a-SiO2 slab with a surface OH concentration of 4.1 per nm², reaction O-H* + O-Y(OH)2* → (O)2Y(OH)* + H2O (condensation; following O-H* + YCp3 → O-Y(C5H5)2* + CpH and then O-Y(C5H5)2* + H2O → O-Y(C5H5)(OH)* + CpH and then O-Y(C5H5)(OH)* + H2O → O-Y(OH)2* + CpH; the grafted Y is bonded to two O and one OH of the surface), simulation box cross-sectional area: 1.45 nm2
functional: RPBE//r2SCAN+rVV10
remark: not checked against measurements; a surface group had already gained or lost an atom, unlike in the equation; may be largely strain; one patch of a glass that a learned potential made; the starting fragment isn't quite the equation's
E_a as the largest rise from a minimum to a saddle point: 0.30 eV
E_a,rev (from adsorbed products): 0.22 eV
overall kinetic barrier (largest E_later − E_earlier over all pairs of states, counting desorption): 0.67 eV

m-HfO2(-111) surface with mixed hydroxylation, 2.3 bridging and 2.3 terminal OH per nm², reaction O-H* + ZrCl4 → O-ZrCl3* + HCl (first ligand exchange), slab model with a 1.31 nm² lateral cell
functional: ωB97M-V//r2SCAN+rVV10
remark: r2SCAN+rVV10 missed its lab check on barriers; a lower path may exist; other bonds change too
transition-state energy relative to the adsorbed state: 1.28 eV
overall kinetic barrier for reaction and desorption (largest cumulative climb between any state and a later one): 1.28 eV

adatom-reconstructed clean Si(111)-2×2, reaction SbCl3(g) → SbCl2* + Cl* (dissociative adsorption; SbCl2 goes to the Si rest atom and Cl to the Si adatom) at an adatom and the nearest rest atom (bare Si and bare Si), slab model with a 1.54 nm² lateral cell
functional: r2SCAN+rVV10
remark: this method missed its lab check on barriers
transition-state energy relative to the adsorbed state: 0.04 eV
saddle-point energy relative to the separated reactants: -0.80 eV
energetic span of the reaction path (largest rise from any state to a later one): 0.04 eV

H-covered Si(001)-2×1, reaction GaCH3(g) + H* → GaH(CH3)* (insertion in a surface bond) at a surface Ge atom next to Ge, 2.36 nm² cell
functional: HSE06-D3(BJ)//r2SCAN+rVV10
remark: not checked against measurements
transition-state energy above the adsorbed reactants: 0.86 eV
relative energy of the TS (separated reactants = 0): 0.05 eV
reverse activation energy: 1.61 eV

otherwise clean Ge(001)-(2×1) surface, reaction BCl* → B* + Cl* (decomposition of an adsorbed fragment; the group's Cl moves to a surface Ge atom that is bonded to its site) bridging neighbouring atoms of two dimers in one row (Ge and Ge), slab model with a 2.56 nm² lateral cell
functional: rev-vdW-DF2//r2SCAN+rVV10
remark: r2SCAN+rVV10 missed its lab check on barriers; the reference surface relaxed to a lower form; the surface rearranged as it relaxed
ΔE‡: 1.40 eV
reverse activation energy: 0.79 eV

Si-H/NH-terminated β-Si3N4(0001) at 6.0 and 6.0 nm⁻² respectively, etch step (*N)2(*NH)SiH + HF(g) + NH3(g) → (*N)2SiHF···*NH2 + NH3(g) (HF adding across the Si-N back bond (to *NH), with NH3 as the proton's relay), simulation box with 1.50 nm² in-plane area
functional: HSE06-D3(BJ)//r2SCAN+rVV10 with a CCSD(T) cluster correction
remark: r2SCAN+rVV10 missed its lab check on barriers
intrinsic activation barrier (referenced to the adsorbed reactants): 1.21 eV
relative TS energy (separated reactants = 0): 0.22 eV
reverse barrier height measured from the adsorbed product state: 0.28 eV
overall barrier height (greatest energy of any state above any preceding one, desorption steps included): 1.21 eV

hydroxylated α-phase Al2O3(0001) at 15.3 bridging OH per nm², reaction O-H* + O-Sn(OH)3* → (O)2Sn(OH)2* + H2O (condensation; following O-H* + SnCl4 → O-SnCl3* + HCl and then O-SnCl3* + H2O → O-SnCl2(OH)* + HCl and then O-SnCl2(OH)* + H2O → O-SnCl(OH)2* + HCl and then O-SnCl(OH)2* + H2O → O-Sn(OH)3* + HCl; the grafted Sn is bonded to one O and two OH of the surface), simulation box cross-sectional area: 1.37 nm2
functional: rev-vdW-DF2//r2SCAN+rVV10
remark: not checked against measurements; a higher saddle may lie on the way
reaction barrier: 0.54 eV
E_a,rev (from adsorbed products): 0.17 eV
overall kinetic barrier (largest E_later − E_earlier over all pairs of states, counting desorption): 1.37 eV